DFT results

compound, symmetry, system, theory, remark, result, observed
Zr4CoAg(110) surface, "P4/mmm, tetragonal", thickness t = 4.5 Å, PBEsol+DMFT, -, maximum dynamically screened moment of a d shell in the paramagnetic state 0.162 μB; largest unscreened (instantaneous) d-shell local moment 1.466 μB; quasiparticle mass enhancement 1.069, -
Ca2Zn3(100) surface, "Immm, orthorhombic", thickness t = 8.8 Å, r2SCAN, -, calculated electronic band gap 0.00 eV, -
Ti2PtAl3, "Cmmm, orthorhombic", "neutral V(Pt), 36-atom supercell, elemental reference states", r2SCAN, -, formation energy E_f 3.93 eV, -
BaSr2Mg2In2, R-3m, "(11-20) surface, 7.8 Å film", r²SCAN+SOC, doubtful: it includes the strain energy of another functional's geometry, surface energy σ 0.64 J/m², -
Ni3In, I4/mmm, -, PET-OMat-S (machine-learned potential), -, atomic volume 13.0 Å3/atom, -
Cu3VS2Te2, "Cmm2, orthorhombic", -, HSE06, -, calculated max. energy gap near E_F 1.277 eV; calculated E_gap (HOMO-LUMO) 1.277 eV, -
LiCN4H2O, -, two-dimensional structure, r2SCAN, -, conduction band minimum below the vacuum level 1.33 eV, -
PdAuAl4, P4/mmm, "(101) surface, 3.4 Å film", PBEsol, -, surface energy σ 1.09 J/m², -
Ti5Te4, "I4/m, tetragonal", "Mn(Ti) (12-fold site), 20% Mn-doped", PBEsol+DMFT, -, maximum dynamically screened moment of a d shell in the paramagnetic state 2.311 μB; largest unscreened (instantaneous) d-shell local moment 2.800 μB, -
In5AlP4As2, Pm, "Cd substituting for Al, 1 in 4", MACE-MPA-0 (machine-learned potential), -, substitutional energy 0.85 eV, -
Mg2Cd3Se2Te3, Cm, "(010) surface, 6.7 Å film", HSE06, -, surface energy σ 0.33 J/m², -
Ge2Si, C2221, "neutral Ge-on-Si antisite, 24-atom cell", HSE06, -, calculated max. energy gap near E_F 1.288 eV; calculated E_gap (HOMO-LUMO) 1.288 eV, -
LaPS, "Pnma, orthorhombic", -, PBEsol, -, atomic volume 22.2 Å3/atom, -
SrCuBi, "P4/nmm, tetragonal", -, r2SCAN, -, D(E) averaged from about 0.4 eV below to about 0.4 eV above E_F 0.123 states/eV per atom, -
ZrP2O6F2, -, two-dimensional structure, r2SCAN, -, conduction band minimum below the vacuum level 3.43 eV, -
Y3FeAl3Sn2, "P-62m, hexagonal", -, HSEsol, -, D(E) averaged from about 0.2 eV below to about 0.2 eV above E_F 0.176 states/eV per atom, -
Pt2CuGa(100) surface, "I4/mmm, tetragonal", thickness t = 9.9 Å, r2SCAN, -, average nearest-neighbor distance 2.597 Å; vertical distance between the film's topmost and bottommost nuclei 8.289 Å; minimum distance between any two atoms 2.554 Å, -
ordered CaS0.8Se0.2, "C2/m, monoclinic", -, LDA, doubtful: it includes the strain energy of another functional's geometry, formation energy from the elements -2.29 eV per atom, -
WTi2IrO8, "Cmm2, orthorhombic", -, HSE06, -, formation energy from the elements -2.28 eV per atom, -
Ba3TaTi2O9, "P-3m1, trigonal", -, HSE06, -, D(E) averaged from about 0.4 eV below to about 0.4 eV above E_F 0.194 states/eV per atom; mixing energy relative to BaTiO3 and BaTaO3 in the Pm-3m structure -40.03 meV per atom, -
ZrTi4Ir(100) surface, "C2/m, monoclinic", thickness t = 12.1 Å, HSE03, doubtful: it includes the strain energy of another functional's geometry, surface energy σ 2.39 J/m², -
NiAuIn4, "P4/mmm, tetragonal", "neutral V(Ni), supercell size: 24 atoms", PBEsol, -, D(E) averaged from about 0.4 eV below to about 0.4 eV above E_F 0.411 states/eV per atom, -
LaCoAs2(101) surface, "P4/nmm, tetragonal", thickness t = 10.9 Å, PBEsol, -, surface energy σ 0.97 J/m², -
YScAl2N4, C2/m, "neutral Y-on-Sc antisite, 32-atom cell, from the pure elements", SevenNet-l3i5 (machine-learned potential), -, formation energy E_f 1.10 eV, -
BaSrPdAg(110) surface, "F-43m, cubic", thickness t = 13.5 Å, r2SCAN, -, average nearest-neighbor distance 3.165 Å; vertical distance between the film's topmost and bottommost nuclei 11.68 Å; minimum distance between any two atoms 3.010 Å, -
PdAu2Sn3, R-3c, "Ga substituting for Sn, 16.7% Ga", r²SCAN+SOC, -, D(E) averaged from about 0.4 eV below to about 0.4 eV above E_F 0.349 states/eV per atom, -
Sr2La2CoTe2O12, "R-3, rhombohedral", -, HSE06, -, B_0 110 GPa, -
lanthanum cobaltite(001) surface, "Pnma, orthorhombic", thickness t = 5.4 Å, HSE06, -, calculated direct band gap 2.662 eV, "bulk LaCoO3 (perovskite, R-3c): band gap 0.5 eV (low-spin state, t2g to eg gap)"
Cr2Se2ClI, "Pmm2, orthorhombic", "two-dimensional structure, thickness 1 layer", rVV10, doubtful, electron effective mass m* 0.35 m_e, -
LuPtAs, P63/mmc, "Si substituting for As, 25% Si", HLE17, -, D(E) averaged from about 0.4 eV below to about 0.4 eV above E_F 0.297 states/eV per atom, -
Al2Mo5, R-3m, -, PET-OMat-S (machine-learned potential), -, elastic stiffness c44 57.41 GPa; highest Γ-point phonon frequency of the simulation cell 317.2 1/cm; ν (Hill average) 0.331; longitudinal acoustic velocity (polycrystalline average) 5.875 km/s; transverse wave speed c_T in a polycrystalline solid 2.951 km/s; θ_D from elastic constants 394.3 K, -
ordered W0.2Mo0.8Ge2, "Fmmm, orthorhombic", "Si(Ge) (next to 5 Ge, 2 Mo and 3 W), 1 of 30 replaced", r2SCAN, -, D(E) averaged from about 0.4 eV below to about 0.4 eV above E_F 0.203 states/eV per atom, -